Computed values

1. Sn2NiAg5 in Pm: PET-OMat-S (machine-learned potential) formation energy 0.02 eV per atom
2. CaCoO2 in P4/mmm: DFT (PBE) (remark: without LO-TO splitting) highest zone-center phonon 600 cm⁻¹